crystal, symmetry, theory, remark, enthalpy of mixing ΔH_mix from the C2/m end members NbSnS₂Se₂ and TaSnS₂Se₂ [meV atom⁻¹]
TaNbSn₂S₄Se₄, P1̄, vdW-DF2, doubtful: it includes the strain energy of another functional's geometry, -0.945